Computed values

Calculations on HfInPd$_2$ (space group P4/mmm, tetragonal) (under +1.6% of biaxial strain in the (001) plane (on the ordered crystal's own axes)) with HISS yield a density of states N(E) averaged over approximately E$_F$ ± 0.4 eV of 0.370 states/eV per atom.